DFT results

1. orthorhombic NbCrSn$_4$ (F222, orthorhombic), (001) surface plane: GGA-PBEsol E$_{surf}$ 1.09 J/m2
2. cubic Co$_3$IrO$_6$ (Ia$\bar{3}$, cubic): r²SCAN calculated electronic band gap 0.00 eV
3. In2HfO5 (P-1): r²SCAN formation enthalpy -2.48 eV atom⁻¹
4. orthorhombic Mo$_2$O$_3$ (dimolybdenum trioxide) (Pbcn, orthorhombic): r²SCAN+DMFT at 600 K minimum of the magnetic-ion character at the VBM and at the CBM (DMFT, 0 if gapless or if the gap is set by a wide band) 0.00 %
5. tetragonal LaCo$_2$As$_2$ (I4/mmm, tetragonal): r²SCAN crystallographic density D$_x$ 7.82 g/cm^3, signed distance to the hull of all other phases (positive above) 59 meV/atom, crystal binding energy relative to isolated atoms 4.58 eV atom⁻¹, density of states at the Fermi level 0.52 per eV per atom
6. Zr3Rh2In3 (P-62m), (10-10) surface: r²SCAN work function φ 4.21 eV
7. trigonal Zr$_9$CoPd$_9$Pb$_8$Bi (P31m, trigonal): r²SCAN crystallographic density D$_x$ 10.13 g/cm^3, signed distance to the hull of all other phases (positive above) 55 meV/atom, crystal binding energy relative to isolated atoms 4.76 eV atom⁻¹, density of states at the Fermi level 0.24 per eV per atom
8. LaSn3Si3 (P3): r²SCAN formation enthalpy -0.27 eV atom⁻¹
9. Y3FeNi (C2/m), (001) surface, no spin: DFT-LDA E$_{surf}$ 0.81 J/m2
10. monoclinic MgMo$_2$O$_7$ (magnesium dimolybdate) (C2, monoclinic): r²SCAN crystallographic density D$_x$ 3.57 g/cm^3, signed distance to the hull of all other phases (positive above) 21 meV/atom, crystal binding energy relative to isolated atoms 5.59 eV atom⁻¹
11. tetragonal LiGaGeSe$_4$ (I$\bar{4}$, tetragonal): HSEsol formation enthalpy -0.72 eV atom⁻¹
12. Hf5Nb3 (C2/m): r²SCAN net magnetization 0.00 Bohr magnetons per atom
13. tetragonal Sr$_3$Ti$_2$VN$_6$ (P4/nmm, tetragonal): r²SCAN shear elastic modulus 51 GPa, tensile modulus 136 GPa
14. hexagonal Fe$_6$SiAs$_2$ (P$\bar{6}$2m, hexagonal): r²SCAN cell volume per atom 12.6 Å³ per atom
15. triclinic La$_3$TiO$_6$ (P$\bar{1}$, triclinic): r²SCAN+U maximum atomic magnetic moment μ$_{max}$ 0.68 μB, J$_s$ 0.00 T, lowest energy among non-FM spin configurations, referenced to FM -2 meV per magnetic atom
16. SiSeF₈ (P3): r²SCAN+rVV10 formation enthalpy -2.63 eV atom⁻¹
17. monoclinic Cs$_2$AuBi (P2$_1$/m, monoclinic), (010) surface plane: r²SCAN VBM depth below vacuum 1.52 eV
18. cubic Ho$_3$Hf$_5$Os$_8$ (Pm$\bar{3}$m, cubic): r²SCAN cell volume per atom 17.7 Å³ per atom
19. monoclinic VCrGe$_2$ (C2/m, monoclinic): r²SCAN maximum atomic magnetic moment μ$_{max}$ 2.93 μB, J$_s$ 0.00 T, magnitude of the spin polarisation P at the Fermi energy 0.00 %
20. triclinic CaHg$_3$As$_6$O$_{18}$Br$_2$ (P1, triclinic): r²SCAN shear elastic modulus 24 GPa, tensile modulus 60 GPa
21. monoclinic Sc$_2$Te$_2$Se (C2/m, monoclinic): r²SCAN+rVV10 cell volume per atom 27.4 Å³ per atom
22. InP (indium monophosphide): r²SCAN+rVV10 bulk modulus B 71 GPa; vs experimental value: bulk modulus 72.47 GPa
23. trigonal LaZrO$_2$ (P3, trigonal): r²SCAN crystallographic density D$_x$ 6.45 g/cm^3, signed distance to the hull of all other phases (positive above) 155 meV/atom, crystal binding energy relative to isolated atoms 6.72 eV atom⁻¹, density of states at the Fermi level 0.27 per eV per atom
24. chalcopyrite zinc germanium diphosphide (I$\bar{4}$2d, tetragonal): HSE calculated smallest direct gap 2.02 eV; vs experimental value: smallest direct gap 2.37 eV (chalcopyrite, 300 K, A transition, pseudodirect material)
25. orthorhombic SrCd$_2$O$_3$ (Immm, orthorhombic): HSE calculated smallest direct gap 2.02 eV
26. orthorhombic FeSnAs (Pmmn, orthorhombic): r²SCAN+rVV10 net magnetization 0.84 Bohr magnetons per atom
27. Sn2Ge2Sb5 (P-3m1): r²SCAN+rVV10 cell volume per atom 29.8 Å³ per atom
28. CsMgMnSb2 (P42/mmc): r²SCAN bulk modulus B 20 GPa
29. triclinic Au$_{10}$Se$_{15}$S$_7$O$_{21}$ (P1, triclinic), NM calculation: r²SCAN+rVV10 cell volume per atom 18.2 Å³ per atom
30. Tl2MoSe4 (P31m): r²SCAN crystallographic density D$_x$ 6.47 g/cm^3, signed distance to the hull of all other phases (positive above) 189 meV/atom, crystal binding energy relative to isolated atoms 3.19 eV atom⁻¹
31. Cu3SnO5 (P63/mmc): r²SCAN+rVV10 cell volume per atom 11.5 Å³ per atom
32. Sr2FeGaAsO3 (P4/nmm), double counting: following, bands: r2scan, kelvin: 600: r²SCAN+DMFT at 600 K minimum of the magnetic-ion character at the VBM and at the CBM (DMFT, 0 if gapless or if the gap is set by a wide band) 0.00 %